Calculated properties

According to vdW-DF, the (0001) face of Sr3MnN3 (P63/m, #176) (film 10.4 angstroms in thickness) (remark: doubtful: it includes the strain energy of another functional's geometry) has a γ_surf of 0.7 J m-2.
According to MS1, the (11-20) face of BaPd2Ge (R-3m, #166) (film 13.1 angstroms in thickness) (remark: doubtful: it includes the strain energy of another functional's geometry) has a γ_surf of 0.8 J m-2.
According to DFT-PBEsol, the (11-20) face of Ru5Rh (P-6m2, #187) (film 5.4 angstroms in thickness) has a γ_surf of 3.7 J m-2.
At the r²SCAN+D3(BJ) level, the (010) face of Sc6PAs5 (C2/m, #12) (film 11.4 angstroms in thickness) shows a γ_surf of 1.7 J m-2.
At the DFT-HSE06 level, the (100) face of ramsdellite titanium(IV) oxide (film 4.7 angstroms in thickness) (remark: doubtful: it includes the strain energy of another functional's geometry) shows a γ_surf of 0.5 J m-2. Measurements on TiO2 (rutile, P42/mnm) find a mean surface energy of 2.2 J/m² (calorimetry).
According to DFT-PBEsol, the (11-20) surface of In2PAs (P-6m2) (5.8 Å film) has a γ_surf of 0.6 J m-2.
At the DFT-r2SCAN level, the (010) face of ordered Sr0.2Ca0.8S (C2/m, #12) (film 8.1 angstroms in thickness) shows a γ_surf of 1.0 J m-2.
According to DFT-r2SCAN, the (010) face of RbLiCdS2 (C2/m, #12) (film 4.2 angstroms in thickness) has a γ_surf of 0.4 J m-2.
At the DFT-PBEsol level, the (100) face of TiMn2Ga5 (I4/mmm, #139) (film 5.7 angstroms in thickness) shows a γ_surf of 1.7 J m-2.
At the MACE-MPA-0 (machine-learned potential) level, the (001) face of Au5Ag6Ga (Immm, #71) (film 17.9 angstroms in thickness) shows a γ_surf of 0.8 J m-2.
At the DFT-HSE06 level, the (100) face of Li3ClI2 (Imm2, #44) (film 8.6 angstroms in thickness) shows a γ_surf of 0.1 J m-2.
According to DFT-r2SCAN, the (11-20) face of LaRhGa (P63/mmc, #194) (film 4.4 angstroms in thickness) has a γ_surf of 1.0 J m-2.